Simulation summary

chalcopyrite silver thioaluminate (space group I-42d, tetragonal) (uniaxial strain ∥ [001]: -1%) was studied in optB88-vdW, where its theoretical smallest direct gap equals 1.963 eV. In experiments on unstrained AgAlS2 (chalcopyrite, I-42d), the band gap is 3.13 eV. Within r²SCAN, vanadium(II) selenide (space group P6_3/mmc, hexagonal) (ε_biax = -0.8% in the (0001) plane) (remark: not the ground state) is found to have a lattice constant a of 3.759 Å, a lattice constant c of 6.238 Å, a density of 5.654 g/cm³, a mean distance to the nearest neighbour of 2.672 Å, a shortest distance from V to its first shell of neighbours of 2.672 Å and a longest distance from V to its first shell of neighbours of 3.119 Å. As measured, unstrained VSe (NiAs type, P63/mmc) has a = 3.58, c = 5.98 Å. GaPOSe2S (space group P1, triclinic) was studied in PBEsol, where its bulk modulus equals 24 GPa. YMgZnAl (space group F-43m) (at 1.5 GPa) was studied in PBEsol, where its volume equals 19.4 Å³/atom. Within LDA, YRhC2 (space group Amm2, orthorhombic) is found to have a density of states within about 0.2 eV of the Fermi level of 0.196 states/eV per atom. FrCsRhF5 (space group Pmmm, orthorhombic) was studied in rMS-RPBEl, where its formation energy equals -2.10 eV/atom. Sc2Ru3In (space group Cmmm, orthorhombic) was studied in PBEsol, where its formation energy equals -0.35 eV/atom. AlGa3PAs2Sb (space group P1) was studied in GFN1-xTB (tight binding), where its shear modulus (Hill average) equals 28.93 GPa, its Young's modulus (Hill average) equals 75.05 GPa, its highest zone-centre vibration of the computed cell equals 372.3 cm⁻¹, its energy of mixing from Ga4PAs2Sb and Al4PAs2Sb in the I-4 structure equals -26.58 meV/atom, its Poisson's ratio (Hill average) equals 0.297 and its Vickers hardness (empirical estimate) equals 4.368 GPa. Ti2AlN MAX phase was studied in r²SCAN, where its volume equals 13.1 Å³/atom. Cr5Al4Si (space group P4/mmm, tetragonal) was studied in SevenNet-0 (machine-learned potential), where its formation energy equals -0.23 eV/atom. Sr2ZnSe2F2 (space group P-4m2, tetragonal) was studied in r²SCAN (remark: doubtful), where its hole mass (harmonic mean over directions) equals 0.819 m_e. Within HSE06+BSE, NaAgF2 (space group R-3m) is found to have a binding energy of the lowest direct exciton of 1.839 eV, an energy of the lowest bright exciton of 3.736 eV and a refractive index at 589 nm with excitons of 1.983. Within optB88-vdW, Cu3Ni3Sn2 (space group Fmmm, orthorhombic) (ε_biax = +1.5% in the (100) plane) is found to have a density of states within about 0.2 eV of the Fermi level of 0.553 states/eV per atom. beta-SrCN2 (space group R-3m) was studied in r²SCAN, where its shear modulus (Hill average) equals 13.10 GPa, its Young's modulus (Hill average) equals 36.73 GPa, its elastic constant C11 equals 85.92 GPa, its elastic constant C12 equals 36.22 GPa and its elastic constant C13 equals 48.45 GPa. W3Rh2Pt (space group P4/mmm) was studied in HSE12s, where its theoretical band gap equals 0.00 eV. Within LDA, ordered Ta0.5Nb0.5Mn (space group P4/mmm, tetragonal) is found to have a density of states within about 0.2 eV of the Fermi level of 0.319 states/eV per atom and a mean Fermi velocity of 4.409 10⁵ m/s.